gallium vacancy near the interface of SiO2 with the two polar faces of GaN, 0.6-Å depth in GaN relative to interface 1, (0001) (Ga-polar) GaN face adjoining SiO2, bonded to 3 N plus 1 O atoms by HISS (remark: one site in one model; a metastable level in HSE06; includes a wider rearrangement of the stack; the carrier is trapped on other atoms nearby; the same calculation in HSE06 missed its lab check) → energy of the +2/+1 transition level relative to the valence-band edge of GaN 1.06 eV, energy of the +1/0 transition level relative to the valence-band edge of GaN 3.56 eV
an Al vacancy near the interface of pseudomorphic Al0.25Ga0.75N on GaN(0001), 1.6 Å into the Al0.25Ga0.75N from interface 1, the Ga face, (0001), of GaN against Al0.25Ga0.75N, at a site bonded to 4 N by HSE06 (remark: one site in one model; a metastable level; the defect moves or rebonds away from this site; this method missed its lab check) → energy of the +3/+2 transition level relative to the valence-band edge of GaN 0.96 eV, E_CBM(GaN) − ε(+3/+2) 2.25 eV, energy of the +3/+2 transition level relative to the valence-band edge of Al0.25Ga0.75N 1.16 eV, E_CBM(Al0.25Ga0.75N) − ε(+3/+2) 2.56 eV